SrPt2GaAl (space group I-4m2), point defect Ni_Pt, 1-in-10 replacement; DFT (PBEsol); substitution energy: 1.33 eV